compound  symmetry  functional  lowest optical phonon at the zone centre (negative if imaginary) [cm⁻¹]
MnCoAlSi (manganese cobalt aluminum silicide)  F-43m, #216  vdW-DF-C09  248.2
Hf3MoN4 (hafnium molybdenum nitride)  Cmmm, #65  DFT-PBEsol  -37.21